Simulation summary

At the r2SCAN meta-GGA level, monoclinic intermetallic HfZrAg<sub>8</sub> (C2/m, no. 12) (+3.6% strain along the [100] axis, no transverse cell relaxation) shows an average DOS within approximately ±0.2 eV of the Fermi level of 0.436 states/eV per atom, an energy relative to the unstrained structure of 11.56 meV atom⁻¹ and a longitudinal stress in uniaxial tension (+) or compression (−) of 5.394 GPa.
According to r2SCAN meta-GGA, BaLaFeTaO6 (Cm) has a formation energy from the elements of -3.04 eV/atom.
According to DFT (PBEsol), vacancy-ordered double perovskite cesium hexachloroplatinate (No. 225) (+1.6% axial strain along [110] at fixed cross-section) (remark: doubtful) has a hole effective mass (harmonic mean over directions) of 3.296 m_0.
At the HSE06 hybrid DFT level, rhombohedral CaCuAl<sub>4</sub>Ge<sub>2</sub> (calcium copper aluminum germanide) (R-3m, no. 166) (remark: doubtful: it includes the strain energy of another functional's geometry) shows a formation energy from the elements of -0.33 eV/atom.
According to HSE06@PBE, SnZnSe2 (I-42d) has a calculated lowest direct bandgap of 1.399 eV.
According to DFT (PBEsol), Rh4Fe (R-3m) (at 4 GPa) has an a-axis length of 2.644 Å, a c of 32.06 Å, a density ρ of 12.00 g/cm3, a mean NN distance of 2.589 Å, a shortest Rh–neighbor distance in the first coordination shell of 2.553 Å and a maximum first-shell bond length around rhodium of 2.689 Å.
According to r2SCAN+rVV10, cubic Hf<sub>3</sub>TaN (hafnium tantalum nitride) (Pm-3m, no. 221) has an average DOS within approximately ±0.2 eV of the Fermi level of 0.502 states/eV per atom.
According to rev-vdW-DF2, SnTiTe4 (P2/m) has a formation energy from the elements of -0.38 eV/atom.